DFT results

bilayer GaSe-type In2SeTe, AbbA BccB stacking, top layer flipped relative to the bottom one so that Se faces Se, top layer Se-In-In-Te from the bottom, sites lettered from the bottom, anions in capitals by rev-vdW-DF2 with spin-orbit coupling (remark: not checked against measurements) => valence band maximum relative to the vacuum above (at Γ) -5.168 eV, share of the valence band maximum on layer 1 from the bottom 100 %, share of the valence band maximum on layer 2 from the bottom 0.00 %, conduction band minimum relative to the vacuum above (at Γ) -4.554 eV, share of the conduction band minimum on layer 1 from the bottom 44 %, share of the conduction band minimum on layer 2 from the bottom 56 %
6-layer WSe2 slab with layer registry AbA BcB CaC AbA CaC AbA, anions in capitals, sites lettered from the bottom, anions in capitals by rev-vdW-DF2 with spin-orbit coupling (remark: not checked against measurements) => valence band maximum relative to the vacuum above (at Γ) -5.059 eV, share of the valence band maximum on layer 1 from the bottom 0.00 %, share of the valence band maximum on layer 2 from the bottom 5 %, share of the valence band maximum on layer 3 from the bottom 23 %, share of the valence band maximum on layer 4 from the bottom 41 %, share of the valence band maximum on layer 5 from the bottom 26 %